Computed values

| crystal | symmetry | system | method | remark | result |
|---|---|---|---|---|---|
| Hg3Zn5S6Se2 | P3m1 | +1.6% biaxial strain in the (0001) plane | r2SCAN meta-GGA | - | lattice constant a 4.023 Å; lattice constant c 26.34 Å; density 5.753 g/cm³; mean distance to the nearest neighbour 2.415 Å; shortest distance from Se to its first shell of neighbours 2.439 Å; longest distance from Se to its first shell of neighbours 2.625 Å |
| Rh5CuCe2B2 | I4/mmm | - | GGA-PBEsol | - | magnetic moment 0.0 μB/atom |
| ZnAgCsSe2 | Cmme | - | MACE-MPA-0 (machine-learned potential) | - | formation energy -0.7 eV/atom |
| HgCd3Se4 | Pmm2 | - | AM05 | doubtful: it includes the strain energy of another functional's geometry | formation energy -0.5 eV/atom |
| Fe4CaSb12 skutterudite | - | ferromagnetic | SCAN | doubtful: it includes the strain energy of another functional's geometry | formation energy -0.1 eV/atom |
| Pd2PtCo | I-4m2 | - | MACE-MPA-0 (machine-learned potential) | - | elastic constant C44 101.2 GPa; Poisson's ratio (Hill average) 0.334; longitudinal speed of sound in a polycrystal 4.611 km/s; transverse speed of sound in a polycrystal 2.302 km/s; elastic Debye temperature 314.9 K |
| InCuPdZr | F-43m | - | r2SCAN meta-GGA | - | density of states within about 0.2 eV of the Fermi level 0.373 states/eV per atom; mean Fermi velocity 4.899 10⁵ m/s; shear modulus (Hill average) 43.50 GPa; Young's modulus (Hill average) 118.3 GPa; elastic constant C11 168.3 GPa; elastic constant C12 127.5 GPa |
| Sc6AsN5 | P31m | -0.5% isotropic strain within the (0001) plane | DFT-LDA | - | volume 15 Å³/atom |
| NpTe | Fm-3m | - | DFT-LDA | - | elastic constant C12 1.28 GPa; elastic constant C44 9.02 GPa; largest spin moment on one atom 3.800 μB; Poisson's ratio (Hill average) 0.313 |
| ICl3 | P-1 | external pressure of 1 GPa | rev-vdW-DF2 | - | electron effective mass 0.50 m_e |
| Nb4CoNi3Ge4 | I-42m | - | r2SCAN meta-GGA | - | density 8.750 g/cm³; mean distance to the nearest neighbour 2.466 Å; lattice constant a 5.131 Å; lattice constant c 12.93 Å; mean distance from the Nb site to its 9 nearest neighbours 2.782 Å |
| Sn2Mo3V3 | R-3 | - | SevenNet-l3i5 (machine-learned potential) | - | volume 16 Å³/atom |
| InCuAuHf | F-43m | - | PBEsol+SOC | - | density of states within about 0.2 eV of the Fermi level 0.345 states/eV per atom |
| RuPdAs | F-43m | - | r2SCAN meta-GGA | - | formation energy -0.2 eV/atom |
| SnMg2SiAs4 | I-4 | +2% biaxial strain in (100), no Poisson relaxation | DFT-LDA | - | electron effective mass 0.08 m_e |
| B1 TiC | - | - | DFT-LDA | without LO-TO splitting | highest zone-center phonon 551 cm-1 |
| Ti | R-3m | uniaxially strained by +0.8% along [1-100] | PET-OMAD-S (machine-learned potential) | - | energy relative to the unstrained cell 0.248 meV/atom; uniaxial stress, positive in tension 0.581 GPa |
| RuMg2H6 | Fm-3m | external pressure of 6 GPa | GGA-PBEsol | - | volume 7 Å³/atom |
| KTlBr2 | R-3m | - | r2SCAN meta-GGA | - | bulk modulus 18 GPa |
| Pt2Re2Se5Te3 | P3m1 | - | rVV10 | - | volume 24 Å³/atom |
| EuSrTi2O6 | I-42m | at 6 GPa | mBEEF | - | volume 12 Å³/atom |
| Ni3Sr4As | Pmm2 | - | MACE-MPA-0 (machine-learned potential) | - | lowest optical phonon at the zone centre (negative if imaginary) 43.98 cm⁻¹ |
| Ni2Pd2TiZr2As4 | Pm | +1.5% isotropic strain within the (001) plane | GGA-PBEsol | - | reflectance at 589 nm 51.40 %; refractive index at 589 nm 3.507; extinction coefficient at 589 nm 2.924; refractive index at 193 nm 1.831; extinction coefficient at 193 nm 2.154 |
| Ca3TeO6 | R-3 | - | DFT-LDA | - | electron effective mass 0.56 m_e |
| MgHgS2 | P21/m | - | rev-vdW-DF2 | - | formation energy -0.8 eV/atom |
| AgFeO4 | I-4 | +0.8% isotropic strain within the (100) plane | MACE-MPA-0 (machine-learned potential) | - | volume 16 Å³/atom |
| Al2WTi2 | C2/m | - | HSE06 hybrid DFT | - | formation energy -0.3 eV/atom |
| Co2VNb3Si4 | C2 | - | GGA-PBEsol | - | elastic Debye temperature 603.1 K |
| OsCl4 | Cmmm | +2% biaxial strain in the (001) plane, other dimensions held | r2SCAN+D3(BJ) | - | largest spin moment on one atom 1.425 μB; energy relative to the unstrained cell 1.084 meV/atom; mean in-plane stress, positive in tension 0.595 GPa |
| Pt14NbTi | P-1 | - | HSE06 hybrid DFT | - | formation energy -0.5 eV/atom |
| CaCu3SiGe3O12 | R-3 | - | GGA-PBEsol | - | volume 9 Å³/atom |
| Pb5SrTe6 | C2/m | +3% isotropic strain within the (001) plane | GGA-PBEsol | - | electron effective mass 0.18 m_e |